Computed values

At the r²SCAN+rVV10 level, the reaction Sr-O + H2 → Sr-H + H-O of one molecule with one Sr-O bond in amorphous-phase SrTiO3 (for cleavage of one typical Sr–O bond of length 2.59 Å, Sr center bound to 7 O, departing O bound to 1 Ti and 3 Sr, angles at O of 89°, 97° and 110° to the bond) (remark: a learned potential made the glass; other bonds change too) shows a ZPE correction to the energy of the unreacted molecule next to the bond (relative to the free gas and bare glass) of 0.17 eV.
At the r²SCAN-D4//ωB97X-D3(BJ) level, the gas-phase dissociative ionization e⁻ + W(CO)4(NMe3) → W(CO)3(NMe3) + CO⁺ + 2 e⁻ (remark: not checked against measurements) shows a minimum energy thermochemically required for the reaction at 0 K of 15.84 eV.
At the HSE level, osmium replacing gallium (Os_Ga) in wurtzite GaN (charge +3, spin 1, about C3v symmetry, nucleus: Os with 4 N at 1.86 to 1.88 Å, part of the defect and with the most spin) (remark: transition-metal guests' couplings missed their lab check; much of the isotropic part may be the PAW potential's error; the PAW potential made test molecules' isotropic parts too large; the orbital term is left out, and may be large; the isotropic part lacks core polarization; in a test radical the isotropic part was over 25% off the all-electron value) shows an isotropic hyperfine interaction constant for the osmium-189 nucleus of -230 MHz.
At the r²SCAN level, carbon at the Σ5 (001) twist grain boundary in body-centered cubic tungsten (best interstitial site found, one segregated atom per 1.00 nm² of boundary plane) (remark: this method missed its lab check) shows a segregation energy with respect to the interstitial solute in bulk W (negative if bound) of -3.87 eV.
According to r²SCAN+rVV10, a Ga dangling bond back-bonded to three N atoms near the Al2SiO5/GaN(0001) interface (0.9 Å into the GaN from interface 1, the Ga face, (0001), of GaN against Al2SiO5, total charge 0, reaction: among the atoms of Ga• + H2, a step that breaks H-H and forms Ga-H) (remark: one path at one site in one model; the end was held apart, and is no minimum; not checked against measurements) has a final-state energy relative to the isolated neutral dangling bond and gas-phase H2 of 1.34 eV.
At the DD-r²SCAN + one-dimensional multiphonon theory with HSE06 coupling level, lanthanum replacing zirconium (La_Zr) in m-ZrO2 (total magnetic moment 1 μB for q = 0 and 0 μB for q = -1) (remark: the same atoms are lower as another defect; the host also self-traps holes; from an extrapolated curve; near or past the s-wave limit, so it only shows fast capture; such values missed their lab check badly, and real capture can be far faster) shows a hole capture cross-section σp at 300 K via direct multiphonon emission, defect charge q = -1 before capture of 1.2e-13 cm².
According to a mean-field microkinetic model on r²SCAN+rVV10//rev-vdW-DF2 (worse than guessing on published processes), thermal ALD of NiSi on Ni/Si-terminated NiSi(010) (axes b < a < c) from Ni(iPr-amd)2, then SiH3CH3 (doses: 10 Pa for 2 s then 100 Pa for 10 s, with 5 s purges, iPr-amd: N,N'-diisopropylacetamidinate) (remark: this model missed its lab check; growth from the precursor alone may be false; the precursor already loosens a ligand as it lands; the model has no sink for the precursor's carbon, so any that stays limits growth; saturation is unsure, as dense layers rebuild the surface; no growth of NiSi, with solid C favoured; that may be false, as this functional puts deposition too far uphill) has a net GPC (Ni, 100 °C) of 0.00 atoms/nm², a net GPC (Si, 100 °C) of 0.015 atoms/nm², a net GPC (Ni, 200 °C) of 0.00 atoms/nm² and a net GPC (Si, 200 °C) of 0.00 atoms/nm².
According to optB88-vdW//rev-vdW-DF2, SiHI2 adsorbed on Co/Si-terminated CoSi(100) precovered with 1.9 (Cp) per nm² (1.56 nm² cell) (remark: the same calculation in rev-vdW-DF2 missed its lab check on clean surfaces) has a formation energy referenced to gas-phase HI, SiH4 and H2 of -3.50 eV.